With r2SCAN+rVV10, we obtain for a surface O atom (bonded to 2 Hf, and to Mo of the adsorbate; 0.5 Å below the adsorbate-free surface's top heavy atom) beside intact adsorbed MoOCl4 on hydroxylated m-HfO₂(1̄11) with terminal and bridging OH coverages of 2.3 and 2.3 nm⁻² (adsorbed at a surface density of 0.76 × 10¹⁴ per cm²) (remark: partly dissociated, with a bond stretched by over 18%; a bond of the surface opens) a minimum O–Hf bond length of 2.20 Å, a maximum bond distance r_max(O–Hf) of 2.33 Å and a length of the O-Mo bond to the adsorbed species of 1.84 Å. Calculations on the reaction TiCl4* → TiCl3* + Cl* on Al-terminated γ-TiAl(110) with RPBE//rev-vdW-DF2 yield a barrier height from the adsorbed reactant to the transition state of 0.47 eV and a transition-state energy referenced to the vapour-phase reactant of -0.81 eV. With RPBE on r2SCAN+rVV10 geometries, we obtain for a short-circuited Pt(111)/wurtzite Al₀.₆₇Sc₀.₃₃N(0001)/Pt(111) capacitor (8 cation planes thick, ordered alloy with zigzag chains of the rarer cation, fcc Pt strained to fit the film, abrupt single-domain model, with 1/3 N removed for each outermost cation at its top interface, at the top electrode) (remark: the same calculation in r2SCAN+rVV10 missed its lab check; a band edge may be pinned at the Fermi level; includes any change in the interface's bonding) a switching-induced shift of the electron injection barrier (P away from minus toward the electrode) of 1.26 eV. With HSE06, we obtain for N on the O site (N_O) in tetragonal perovskite BaO₃Ti (at the 2c position, 2 × Ti at ⟨d⟩ = 1.99 Å, Δμ = 0 for every species exchanged, relative to its elemental phase) (remark: the perfect host is probably unstable at 0 K; not checked against measurements) a formation energy with the Fermi level at midgap of 4.91 eV, a ground-state defect charge for E_F − E_V = E_g/2 of -1 e, a formation energy at the VBM for charge state +4 of -0.61 eV, a formation energy at the VBM for charge state +3 of 0.54 eV, a formation energy at the VBM for charge state +2 of 1.91 eV and a formation energy at the VBM for charge state -1 of 6.59 eV. Calculations on interstitial N (Nᵢ) in tetragonal O₃PbTi (P4mm) with DD-RSH-CAM (remark: a lower state may be missing; this method missed its lab check) yield an E(0/-) - E_VBM of 2.00 eV, an E_CBM - E(0/-) of 1.88 eV, an E(-/3-) - E_VBM of 2.76 eV and an E_CBM - E(-/3-) of 1.12 eV. Calculations on F atom elimination from TaF₂Cl₂ upon gas-phase electron capture to leave the TaFCl₂⁻ anion with B2GP-PLYP-D3(BJ)//ωB97X-D3(BJ) (remark: not checked against measurements) yield a minimum energy thermochemically required for the reaction at 0 K of 4.64 eV. With CCSD(T)//ωB97X-D3(BJ), we obtain for H atom elimination from ZrHF upon gas-phase electron capture to leave the ZrF⁻ anion (remark: not checked against measurements) a minimum energy thermochemically required for the reaction at 0 K of 2.01 eV. Calculations on an O atom (bonded to 2 Ga and 1 Zn; 3.90 Å from the defect) at interstitial H (charge -1; as H on metal; nearest metals Zn at 1.6 Å, In at 2.1 Å, Zn at 2.1 Å, Ga at 3.0 Å and In at 3.2 Å) in amorphous InGaZnO₄ with a low mass density of 4.75 g cm⁻³ with LAK on r2SCAN geometries (remark: such values missed their lab check; a learned potential made the glass; usually not the lowest form at this charge) yield a NQCC C_Q for ¹⁷O of 4.53 MHz. With PBEsol on r2SCAN geometries, we obtain for Al on Ni's site at the antiphase boundary on (112) in NiAl (Pm-3m) (with a shift of 1/2[11-1]) (remark: not checked against measurements) a segregation energy at the site closest to the fault plane (negative = bound) of -1.055 eV. With PBEsol ΔSCF on r2SCAN+rVV10 geometries, we obtain for an N atom (bonded to 2 C and Hf, and to Mo of the surface; one of 3 alike) of intact adsorbed Hf(NMe2)4 on bare Mo(110) (coverage 0.89 per nm²) (remark: not checked against measurements) a ΔBE(N 1s) vs. N bonded to 2 C and Hf in Hf(NMe2)4(g) after adding Φ of the adsorbate-free surface of 0.47 eV. With r2SCAN+rVV10, we obtain for the reaction PH* → P* + H* (decomposition of an adsorbed fragment; the group's H moves to a surface Ge atom that is two bonds from its site) bridging the two atoms of one dimer (Ge and Ge) on otherwise clean Si(001)-2×1, with its top layer of Ge (2.36 nm² cell) a formed H-Ge bond length in the final state (FS) of 1.54 Å. Calculations on a Zn atom (bonded to 4 O; to 5 O without the defect; 2.10 Å from the defect) at an O vacancy (charge 0; the missing O was bonded to 2 In and 2 Zn; nearest metals Zn at 2.1 Å, In at 2.3 Å, Zn at 2.3 Å, In at 2.5 Å and Zn at 2.9 Å) in amorphous In-Ga-Zn oxide (In:Ga:Zn = 5:1:6) with r²SCAN (remark: such values missed their lab check; a learned potential made the glass; it may ionize in a larger cell) yield a ⁶⁷Zn C_Q of 23.8 MHz and an asymmetry parameter η of the electric field gradient tensor of 0.64. With binary-encounter-Bethe (BEB) theory on Hartree-Fock orbitals with an ωB97M-V threshold, we obtain for gaseous GeEt2Cl2 (name: dichlorodiethylgermane) (remark: not checked against measurements) a total electron ionization cross section at 12 eV of 0.256 Å², a total electron ionization cross section at 15 eV of 2.05 Å², a total electron ionization cross section at 20 eV of 6.68 Å², a total electron ionization cross section at 30 eV of 13.3 Å², a total electron ionization cross section at 50 eV of 18.8 Å² and a total electron ionization cross section at 70 eV of 19.9 Å². With BEEF-vdW on rescaled rev-vdW-DF2 geometries, we obtain for substitutional Sn at the Cu site 3.5 Å below the Al-terminated θ-CuAl₂(001) surface (remark: the same calculation in rev-vdW-DF2 missed its lab check on pure metals) a substitution energy referenced to solid α-Sn and solid Cu of 2.08 eV. With transition-state theory on optB88-vdW//r2SCAN+rVV10, we obtain for the reaction O-H* + MoCp2H2 → O-MoH(C5H5)2* + H2 (MoCp2H2 = bis(cyclopentadienyl)dihydridomolybdenum) at a full inhibitor layer of bis(dimethylamino)dimethylsilane (bound by SiMe2(NMe2)2 + H* → SiC4H12N* + C2H7N; 2.1 per nm²) on amorphous SiO2 with 4.1 OH per nm² (1.45 nm² cell, gas at 10 Pa) (remark: not checked against measurements; a spectator ligand has slipped on or left its metal; an unconfirmed saddle; one patch of a glass that a learned potential made; the slab has a lower form; with estimated vibrations) an activation energy of the reaction from the adsorbed state, from the local Arrhenius slope at 250 °C of 2.92 eV, a lg(k/s⁻¹) for the reaction starting from the adsorbed state, 250 °C of -15.4, a log10 of the reverse rate constant in s⁻¹ at 250 °C of -7.7 and a lg of the reactive collision probability at the surface at 250 °C of -23.0. Calculations on Ga on the In site complexed with interstitial H (Ga_In–Hᵢ) in bixbyite In₂O₃ (charge +1, C1 symmetry, local vibrational mode: the highest of 4, mainly a stretch of O-H) with PBEsol at r2SCAN's lattice (remark: rough, as the stretch pulls hard on its neighbours) yield a harmonic vibrational frequency of 3121 cm^-1. With r²SCAN, we obtain for Cu on the Zn site complexed with interstitial H (Cu_Zn–Hᵢ) in wurtzite OZn (ground-state configuration in each charge state) (remark: not checked against measurements) a lowest eigenvalue of the elastic dipole tensor in charge state 0 (positive for lattice expansion) of 3.5 eV, an intermediate eigenvalue of the elastic dipole tensor in charge state 0 (positive for lattice expansion) of 6.5 eV and a maximum eigenvalue of the elastic dipole tensor P_ij for q = 0 (positive = expansive) of 7.5 eV. Calculations on a 6-atom Cu cluster on the bare TiN(100) surface (lowest-energy structure found, unreacted with the surface) with RPBE (remark: the same calculation in r2SCAN+rVV10 missed its lab check) yield an energy released per atom when isolated adatoms aggregate into the cluster (positive if exothermic) of 0.85 eV, a binding energy of one atom to the rest of the adsorbed cluster, relative to an isolated adatom (positive if bound) of 1.29 eV, an E_form per atom (vs. bulk metal) of 0.89 eV, a mean adsorption energy per atom relative to free atoms (positive = exothermic) of 2.15 eV, a ΔE of fission into supported clusters of size 4 and 2 of 1.79 eV and a ΔE of fission into supported clusters of size 3 and 3 of 2.05 eV. With RPBE//rev-vdW-DF2, we obtain for CH₃OH adsorbed on Ir(111) with an F precoverage of 3.9 nm⁻² (surface cell area 1.03 nm²) (remark: the same calculation in rev-vdW-DF2 missed its lab check on clean surfaces) an adsorbate binding energy (negative = attractive) of -0.70 eV and a ΔE_ads relative to the clean surface (positive = weaker adsorption) of -0.66 eV. With HSE06 on r2SCAN+rVV10 geometries, we obtain for GaN in the flat-layer P6_3/mmc-type hexagonal structure (planarity imposed), 8.33% of cation sites occupied by Lu (lattice-matched in plane to wurtzite (0001), biaxially strained by -2%, one SQS supercell (Ga₄₄Lu₄N₄₈)) (remark: not checked against measurements) a ΔE_v (E_v minus that of the wurtzite film, anion-referenced) of 0.05 eV and a conduction band minimum relative to that of the wurtzite film, aligned at the anions of -0.36 eV. With PBEsol, we obtain for perovskite SrTiO3 with 4 Hf for Ti in 8 formula units (one quasi-random cell, stress-free, space group Cc, pseudocubic axes a ≤ b ≤ c) (remark: the same calculation in PBEsol on the r2SCAN+rVV10 structure missed its lab check) an ε_∞,aa of 5.11, an ε_∞ (E ∥ b) of 5.07 and a clamped-ion dielectric constant in the c direction of 5.07. Calculations on an N atom (in C6H18HfN3; bonded to 2 C and Hf, and to Ti of the surface; one of 2 alike) of the adsorbed product of the step Hf(NMe2)4 → Hf(NMe2)3* + NMe2* on bare, unpassivated (101) surface of the anatase polymorph of TiO₂ (adsorbed at a surface density of 0.86 × 10¹⁴ per cm²) with HSE06 ΔSCF on r2SCAN+rVV10 geometries (remark: its lab check passed, but had no case like this; the product may have lower forms) yield a binding energy E_b of the nitrogen 1s level with respect to the vacuum level of the surface without adsorbates (calibrated to one measured line) of 403.58 eV. With ωB97X-D3(BJ), we obtain for gaseous SnCp(OH) (name: (cyclopentadienyl)(hydroxo)tin) a Hirshfeld partial charge on tin of 0.41 e, a Hirshfeld charge of the cyclopentadienyl ligand of -0.13 e and a Hirshfeld (stockholder) charge of coordinated OH of -0.29 e. With LDA, we obtain for zinc- and tantalum-codoped wurtzite GaN, with 8.33% and 4.17% of cation sites occupied, respectively (0 GPa, Ga₄₂Zn₄Ta₂N₄₈ quasirandom supercell, single configuration, one polar domain) (remark: not checked against measurements) an elastic constant C11 of 343 GPa, an elastic constant C12 of 137 GPa, an elastic constant C13 of 107 GPa, an elastic constant C33 of 374 GPa and an elastic constant C44 of 88 GPa.